First-principles data

Nb<sub>5</sub>Te<sub>4</sub>(110) deposited on rhombohedral LaAlO<sub>3</sub>(10-14) was studied in r2SCAN+rVV10 (remark: this method failed a lab check: work of separation), where its work of separation equals 0.63 J/m².

Mg<sub>2</sub>NF(001) deposited on SrHCl(001) was studied in r2SCAN+rVV10, where its work of separation equals 0.55 J/m², its shortest distance across equals 2.84 Å and its interface dipole equals -0.88 eV.

YIr<sub>2</sub>(110) deposited on AlSb(110) was studied in r2SCAN+rVV10 (remark: this method failed a lab check: work of separation), where its work of separation equals 2.70 J/m².

Within r2SCAN+rVV10, the lithium niobate-type LiNbO<sub>3</sub>(11−20)–Cr(110) interface (remark: this method failed a lab check: a work of adhesion's change between two substrates) is found to have a work of separation of 1.99 J/m², a work of adhesion (at most twice the metal's surface energy) of 1.99 J/m² and a contact angle of 111 degrees.

the wurtzite-type GaN(10−10)–Ga(010) interface was studied in r2SCAN+rVV10 (remark: this method failed its lab check), where its work of separation equals 1.95 J/m², its work of adhesion (at most twice the metal's surface energy) equals 1.95 J/m² and its contact angle equals 61 degrees.

ZrB<sub>12</sub>(111) deposited on Al<sub>4</sub>C<sub>3</sub>(0001) was studied in r2SCAN+rVV10 (remark: this method failed a lab check: work of separation), where its work of separation equals 1.22 J/m².

Within r2SCAN+rVV10, PtSi(100) deposited on TlInTe<sub>2</sub>(110) (remark: this method failed a lab check: work of separation) is found to have a work of separation of 0.75 J/m².

Ag<sub>2</sub>SiO<sub>3</sub>(011) deposited on Te(10-10) was studied in r2SCAN+rVV10, where its work of separation equals 0.99 J/m², its shortest distance across equals 2.61 Å and its interface dipole equals -0.13 eV.

Within r2SCAN+rVV10, Pm-3m SrZrO3(100) on P-3m1 Pr2O2S(0001) is found to have a work of separation of 1.28 J/m², a shortest distance across of 2.07 Å and an interface dipole of 0.31 eV.

Within r2SCAN+rVV10, the fluorite-type NiSi<sub>2</sub>(110)–Re(0001) interface (remark: this method failed its lab check) is found to have a work of separation of 4.11 J/m², a work of adhesion (at most twice the metal's surface energy) of 4.11 J/m² and a contact angle of 74 degrees.

Within r2SCAN+rVV10, the ζ-Fe2N-type V<sub>2</sub>C(110)–Nb(110) interface is found to have a work of separation of 4.62 J/m², a work of adhesion (at most twice the metal's surface energy) of 4.62 J/m², a contact angle of 30 degrees and a spacing of 1.59 Å.

Within r2SCAN+rVV10, RuSb<sub>2</sub>(010) deposited on InAs(110) is found to have a work of separation of 1.21 J/m², a shortest distance across of 2.59 Å and an interface dipole of 0.02 eV.